Calculated properties

According to HSE, the (010) face of monoclinic barium lanthanum niobium oxide (Ba₂LaNbO₆) (space group C2/m) (d_slab = 12.3 Å) has a computed smallest valence-to-conduction band gap at the same k-point of 3.647 eV. According to GGA-PBEsol, the (010) face of double perovskite Sr₂ZnWO₆ (space group P2₁/c) (d_slab = 8.5 Å) has an electron affinity of 3.3 eV. At the GGA-PBE level, the point defect Zr(Hf) in hexagonal intermetallic HfNi₃ (space group P6₃/mmc) (1 of 6 replaced) shows a substitution energy E_sub of 0.2 eV. According to GGA-PBE, rhombohedral aluminum indium oxide (AlInO₃) (space group R3c) (remark: doubtful: it includes the strain energy of another functional's geometry) has a mixing enthalpy with respect to R3̄c In₂O₃ and R3̄c Al₂O₃ of 50.61 meV/atom. According to GGA-PBEsol, the (110) face of cubic hafnium iron selenide (HfFeSe) (space group F4̄3m) (d_slab = 4.1 Å) (remark: doubtful) has a valence band maximum below the vacuum level of 3.7 eV. At the GGA-PBEsol level, the (100) face of tetragonal zirconium oxide (ZrO₂) (space group P4₂/nmc) (d_slab = 9.0 Å) shows a valence band maximum below the vacuum level of 5.1 eV. At the GGA-PBE level, the (100) face of monoclinic hafnium zirconium titanium nitride (Hf₃Zr₂TiN₆) (space group C2/m) (d_slab = 9.5 Å) shows a computed Eg of 0.0 eV. At the GGA-PBE level, the point defect P(C) in rhombohedral In₂CTe (space group R3m) (1 of 7 replaced) shows a computed gap between the highest occupied and lowest unoccupied levels of 0.000 eV.